Computed values

Calculations on the band of the symmetric C-H stretch of CH3 bonded to C (mixed with the symmetric C-H stretch of CH2 bonded to C and O; one mode per cell) at the reacting site after the step O-H* + SiMe3(OEt) → O-SiMe2(OEt)* + CH4 on amorphous SiO2 with 4.1 OH per nm² (1.5 nm² cell) with rev-vdW-DF2 (remark: not checked against measurements; one small patch, and a learned potential made the glass; the product may have lower forms) yield an IR intensity per cell with the field normal to the surface of 0.0 km/mol.